With DFT-r2SCAN, we obtain for a (0001)-oriented surface of platinum gold antimonide Pt₃AuSb₈ (space group R-3) (t_film = 11.3 Å) an average DOS within approximately ±0.2 eV of the Fermi level of 0.432 states/eV per atom.

With MVS, we obtain for a (110)-oriented surface of Fe-Co-Pt compound FeCo₂Pt (space group P4mm) (t_film = 7.4 Å) an average DOS within approximately ±0.2 eV of the Fermi level of 0.838 states/eV per atom, a spin polarization P close to the Fermi level of -67.82 % and a largest atomic spin magnetic moment of 3.197 Bohr magnetons.

With vdW-DF2, we obtain for a (001)-oriented surface of titanium germanide TiGe (space group Cmcm) (t_film = 12.8 Å) an average DOS within approximately ±0.2 eV of the Fermi level of 0.564 states/eV per atom.

Calculations on the La-Rh-Au compound La₂Rh₂Au (space group Cmmm) with HISS yield an average DOS within approximately ±0.2 eV of the Fermi level of 0.420 states/eV per atom.

Calculations on a (101)-oriented surface of Ba-Ca-Pt compound BaCaPt (space group P4/nmm) (t_film = 12.2 Å) with WC (remark: doubtful) yield an average DOS within approximately ±0.2 eV of the Fermi level of 0.511 states/eV per atom.

With DFT-HSE06, we obtain for a (010)-oriented surface of strontium gold silver germanide SrAu₂AgGe (space group Imm2) (t_film = 9.0 Å) an average DOS within approximately ±0.2 eV of the Fermi level of 0.334 states/eV per atom.

With DFT-PBEsol, we obtain for ordered Ba₀.₅Sr₁.₅Zn (space group P4mm) an average DOS within approximately ±0.2 eV of the Fermi level of 0.820 states/eV per atom, a Hill shear modulus of 13.44 GPa, a Hill-averaged Young's modulus of 32.62 GPa, a C11 of 41.02 GPa, a C12 of 9.10 GPa and a C13 of 10.18 GPa.

With DFT-PBEsol, we obtain for a (100)-oriented surface of scandium manganese germanide ScMnGe (space group P4/nmm) (t_film = 9.5 Å) an average DOS within approximately ±0.2 eV of the Fermi level of 0.856 states/eV per atom, a spin polarization P close to the Fermi level of -21.09 % and a largest atomic spin magnetic moment of 2.693 Bohr magnetons.

Calculations on a (001)-oriented surface of Ta-Cr compound Ta₂Cr (space group I4/mmm) (t_film = 4.8 Å) with DFT-PBEsol yield an average DOS within approximately ±0.2 eV of the Fermi level of 0.880 states/eV per atom.

Calculations on a (100)-oriented surface of Ta-Mo compound Ta₅Mo₂ (space group I4/mmm) (t_film = 6.4 Å) with r²SCAN+SOC yield an average DOS within approximately ±0.2 eV of the Fermi level of 0.867 states/eV per atom.

Calculations on the In-Sn-Bi compound InSnBi (space group F-43m) with DFT (LDA) yield an average DOS within approximately ±0.2 eV of the Fermi level of 0.341 states/eV per atom and an average Fermi velocity of 6.547 10⁵ m/s.

Calculations on a (110)-oriented surface of Nb-Pd compound NbPd (space group P4/mmm) (t_film = 11.8 Å) with TASK yield an average DOS within approximately ±0.2 eV of the Fermi level of 0.788 states/eV per atom.

Calculations on the (110) surface of HfNi2Ga (space group Fm-3m) (8.5 Å film) with r²SCAN+rVV10 yield an average DOS within approximately ±0.2 eV of the Fermi level of 0.571 states/eV per atom.

Calculations on the (11-20) surface of Co2AgAl (space group P-6m2) (4.0 Å film) with DFT-HSE06 (remark: doubtful: the run may have ended in a false, metastable or unconverged electronic or spin state) yield an average DOS within approximately ±0.2 eV of the Fermi level of 0.231 states/eV per atom, a spin polarization P close to the Fermi level of 56.79 % and a largest atomic spin magnetic moment of 2.046 Bohr magnetons.

Calculations on the (001) surface of PdNi2Sn4 (space group C2/m) (5.1 Å film) with SG4 (remark: doubtful) yield an average DOS within approximately ±0.2 eV of the Fermi level of 0.653 states/eV per atom.

With DFT-r2SCAN, we obtain for a two-dimensional crystal of CoSe₂ (cobalt diselenide) (space group P-3m1) (layer number N = 1) an average DOS within approximately ±0.2 eV of the Fermi level of 0.684 states/eV per atom.